First-principles data

Crystal, Symmetry, System, Functional, Result
Rb₂BaSi₂Te₂O₁₂, R-3, -, r2SCAN+rVV10, formation enthalpy -2.13 eV/atom
Ca6La14BeSn7O42, P1, -, HSE06, theoretical Eg^dir 5.64 eV; density ρ 6.16 g/cm3
Mg₁₅AlTe₈Se₈, Cm, -, HSEsol, formation enthalpy -1.13 eV/atom
Ho₂Mn₂O₇, P2₁, -, r2SCAN+U, B0 191 GPa
K₂SnS₃ (potassium trithiostannate), Pnma, (001) surface, r2SCAN, γ_surf 0.23 J/m²
Sc₂Se, P4/nmm, -, r2SCAN, formation enthalpy -1.19 eV/atom
Bi₂NiO₄, P4/ncc, -, r2SCAN, B0 72 GPa
Re₃Ni₂Ir (100) surface, Pmma, no spin, r2SCAN, E_vac − EF 5.33 eV
Ba₁₂SrO₆(O₂)₇, I4/mmm, -, r2SCAN, total magnetic moment per atom 0.00 Bohr magnetons per atom
Ba₂Ag₆As₅ (107) surface, I4/mmm, -, r2SCAN, γ_surf 0.50 J/m²
HfTiN₂, R-3m, -, r2SCAN, formation enthalpy -1.89 eV/atom
Cu₂WO₄, Pbcn, -, r2SCAN, density ρ 7.03 g/cm3; formation energy with respect to competing phases 24 meV atom⁻¹; E_coh per atom 5.39 eV/atom
BaFeO2, P4/mmm, -, r2SCAN, average volume per atom 15.6 Å3/atom
Ba₂TeO₅, Pnma, -, HSE06, theoretical band gap 3.66 eV
NdCuO₃ (10-14) surface, R-3c, -, r2SCAN, γ_surf 1.24 J/m²
K₃Mn₂H₂F₅, Immm, -, r2SCAN+rVV10, effective mass of electrons 5.50 m0
Pd₃Au₇, P3, -, r2SCAN, elastic shear modulus 37 GPa; E 103 GPa
Zn2SnSiAs4, I-4, (211) surface, r2SCAN, γ_surf 0.80 J/m²
Ga₈O₁₁F₂, C2/m, -, HSE06, theoretical Eg^dir 4.15 eV; theoretical fundamental gap including spin–orbit effects 4.15 eV
Cs₃Y₂I₉, P-3m1, -, r2SCAN, elastic shear modulus 6 GPa; E 16 GPa
Ti₄Si₃As₅, P-42m, -, r2SCAN, total magnetic moment per atom 0.00 Bohr magnetons per atom
Cs₃Ba₂TaO₆, C2/m, -, r2SCAN+rVV10, total magnetic moment per atom 0.00 Bohr magnetons per atom
TaRh₂, Pnma, -, r2SCAN, density ρ 14.16 g/cm3; formation energy with respect to competing phases 12 meV atom⁻¹; E_coh per atom 6.90 eV/atom; Fermi-level density of states 0.43 per eV per atom
K₂SrB₃CN₂ (001) surface, C2, -, r2SCAN+rVV10, γ_surf 0.27 J/m²